Computed values

Task: estimate the HSE06-D3(BJ)//r2SCAN+rVV10 with a ωB97M-V cluster correction result for the etch step (*N)2SiCl2 + HCl(g) → (*N)SiCl3 + *NH (HCl breaking the Si-N back bond; once the site has reacted with 1 HCl; the site also has a dative bond to *NH2) on (0001) face of beta-Si3N4 bearing 6.0 chlorine atoms and 6.0 NH groups per square nanometer (1.50 nm² supercell) (remark: r2SCAN+rVV10 missed its lab check on barriers; a barrierless path may exist; a higher saddle may lie on the way; includes the relief of any strain from the step before; other bonds change too; the saddle covers only a later part of the step).
Answer: activation barrier (from the start of the path) 4.22 eV and transition-state energy (relative to the separated reactants) 2.07 eV

Q: What does r2SCAN+rVV10 give for the reaction O-H* + O-Ti(C5Me5)(OMe)2* → (O)2Ti(C5Me5)(OMe)* + MeOH (later ligand exchange; following O-H* + Ti(C5Me5)(OMe)3 → O-Ti(C5Me5)(OMe)2* + MeOH; the grafted Ti is bonded to one O of the surface) on amorphous SiO2 with 4.1 OH per nm² (1.45 nm² cell) (remark: this method missed its lab check on barriers; may be largely strain; one patch of a glass that a learned potential made)?
A: The activation barrier is 1.10 eV and the reverse barrier (from the adsorbed products) is 0.18 eV.